Calculated properties

* monoanion [WO2(H3SiO4)2(OH)]⁻ in water solution, distorted trigonal bipyramidal, singlet, ligand bound by 2 O, protonated at O ×6; ligand, in any protonation state: silicate: B3LYP-D4/C-PCM with no outer waters W–O bond distance to the ligand 1.989 Å, shortest W–oxo ligand bond 1.739 Å, longest W–oxo bond length 1.756 Å, d(W–OH) 1.955 Å